- AuAgIn (I4mm, no. 107), neutral Ag on the Au site (Ag_Au), 27-atom simulation cell: r²SCAN+D3(BJ) density of states within about 0.4 eV of the Fermi level 0.305 states/eV per atom
- Ba₅As₂ (P1̄, no. 2), neutral As vacancy (V_As), 28-atom simulation cell: DFT-PBEsol density of states within about 0.4 eV of the Fermi level 1.060 states/eV per atom
- TiTaCr₄ (F4̄3m, no. 216), substitutional Nb on the Ti site (Nb_Ti), sublattice concentration 1/4: DFT-PBEsol density of states within about 0.4 eV of the Fermi level 0.852 states/eV per atom
- Ga₄PAsSb₂ (R3m, no. 160), neutral As on the Ga site (As_Ga) (next to 3 P and 1 Sb), 32-atom simulation cell: SCAN+rVV10 density of states within about 0.4 eV of the Fermi level 0.069 states/eV per atom
- WC-type NbN (P-6m2), Sb substituting for Nb, 1 in 18: DFT (r2SCAN) density of states within about 0.4 eV of the Fermi level 0.081 states/eV per atom
- Ca₃ZnO (R3̄m, no. 166), substitutional Al on the Zn site (Al_Zn), sublattice concentration 1/7: HISS density of states within about 0.4 eV of the Fermi level 0.365 states/eV per atom
- Ti₂GaN (P6₃/mmc, no. 194), substitutional vanadium on the Ga site, sublattice concentration 1/8: DFT-PBEsol density of states within about 0.4 eV of the Fermi level 0.514 states/eV per atom, spin polarisation near the Fermi level -3.91 %, net spin moment of the cell 1.037 μB, largest spin moment on one atom 0.888 μB
- Zr₂VCo₃ (R3̄m, no. 166), neutral vanadium vacancy (Vac_V), 24-atom simulation cell: MS-PBEl density of states within about 0.4 eV of the Fermi level 0.881 states/eV per atom
- Ba₂PdCu₃Sb₄ (C222, no. 21), substitutional Ge on the Sb site (Ge_Sb) (site 2 of 3), sublattice concentration 1/12: DFT-PBEsol density of states within about 0.4 eV of the Fermi level 0.379 states/eV per atom
- TaIrSi (Pnma, no. 62), substitutional Ag on the Ta site (Ag_Ta), Ag doping level: 6.25%: OFR2 density of states within about 0.4 eV of the Fermi level 0.366 states/eV per atom
- NbMo₃S₄Se₄ (P6̄m2, no. 187), substitutional Cl on the Se site (Cl_Se) (next to 3 Nb), sublattice concentration 1/16: r²SCAN+rVV10 density of states within about 0.4 eV of the Fermi level 0.166 states/eV per atom
- Mg₂B (P3̄m1, no. 164), substitutional C on the B site (C_B), sublattice concentration 1/18: v2-sregTM density of states within about 0.4 eV of the Fermi level 0.298 states/eV per atom